Computed values

parallel-aligned BN homobilayer undergoing in-plane interlayer translation from Ab Bc to Ab Ca registry, 0.5 GPa out-of-plane compression, bottom-to-top site notation, anions capitalized | optB86b-vdW (remark: not checked against measurements; sensitive to the choice of valence shells) | energy per unit length of a shear soliton (FK model) 0.772 eV/nm | EDW (tensile wall, FK model) 1.237 eV/nm | FK-model width of a tensile domain boundary 10.10 nm